crystal, space group, system, observed, theory, remark, result
tetragonal Bi₂O₂Se, "I4/mmm, #139", "neutral point defect Vac_Bi, 25 atoms/cell", -, r2SCAN, doubtful, computed widest gap near the Fermi level 1.276 eV
orthorhombic BN, "Fmm2, #42", "2D form, 3 ML", "BN (hexagonal, P63/mmc): band gap 5.9 eV (monolayer, 298 K, approximate value)", HSE03, -, computed band gap 4.90 eV
trigonal Cd₂Zn₂Mg₂SSe₅, "P3m1, #156", -, -, PBE, -, hole mass (harmonic mean over directions) 0.370 m_e; energy of mixing from Mg2Zn4SSe5 and Mg2Cd4SSe5 in the P3m1 structure 18.77 meV/atom
Cu3Au-type MnPt₃(111) slab, -, 6.8 Å thick layer, -, MACE-MPA-0 (machine-learned potential), -, surface energy 1.64 J/m2